Computed values

| formula | symmetry | method | remark | result |
|---|---|---|---|---|
| TaW2CN2 | P3m1 | PET-OMat-S (machine-learned potential) | - | min. optical phonon freq. at Γ (imag. as negative) 99.41 cm-1 |
| CsAgZnSe2 | Cmme | vdW-DF3-opt1 | doubtful: it includes the strain energy of another functional's geometry | formation energy -0.7 eV/atom |